Simulation summary

Mo(110) with a (2×1) array of threefold-coordinated O adatoms at a coverage of 0.5 ML, reaction MoCl5 → MoCl4* + Cl* at a full inhibitor layer of butanethiol (bound by BuSH → C4H9S* + ½ H2; 5.0 per nm²), lateral cell area: 1.82 nm² by rev-vdW-DF2//r²SCAN+rVV10 (remark: not checked against measurements; from a constrained structure, not a true saddle) => energy of the transition state with respect to the separated reactants 1.37 eV